Simulation summary

[r2SCAN] CaSnSiO5 (C2/c): optical dielectric constant = 3.21
[HSE06+D3] KTaO3 (Pm-3m): bulk modulus K = 222 GPa [observed: bulk modulus 230 GPa]
[HSE06] aluminium nitride, r²SCAN-relaxed geometry: calculated electronic band gap = 5.59 eV [observed: band gap 6.2 eV (wurtzite, 300 K, direct)]
[PBE+D3] cristobalite-type boron orthophosphate: a = 4.357 Å, c-axis lattice parameter = 6.691 Å [observed: a = 4.332, c = 6.64 Å (high-cristobalite type, X-ray diffraction)]